{"formula": "Li4BeCl6", "sg": "Cc", "xc": "HSE06 hybrid DFT", "theoretical band-gap energy [eV]": 7.37}
{"formula": "Sr3Al2O6", "sg": "I4/mmm", "xc": "HSE06 hybrid DFT", "theoretical band-gap energy [eV]": 3.65, "experimental value": "Sr3Al2O6 (Pa-3): band gap 6.3 eV"}
{"formula": "Tm5Pt2Te2", "sg": "Cmce", "xc": "HSE06 hybrid DFT", "remark": "4f levels left out", "theoretical band-gap energy [eV]": 0.00}
{"formula": "ZnMnF6", "sg": "R-3", "xc": "HSE06 hybrid DFT", "theoretical band-gap energy [eV]": 4.85}
{"formula": "BeCdSi2Sb4", "sg": "I-4", "xc": "r2SCAN meta-GGA", "theoretical band-gap energy [eV]": 0.70}
{"formula": "LuInO3", "sg": "Ibca", "xc": "HSE06 hybrid DFT", "theoretical band-gap energy [eV]": 3.60}
{"formula": "Ba(BF4)F", "sg": "Pmn21", "xc": "r2SCAN meta-GGA", "theoretical band-gap energy [eV]": 8.70}
{"formula": "Sn4GeTe4Se", "sg": "R3m", "xc": "HSE06+D3", "theoretical band-gap energy [eV]": 0.27}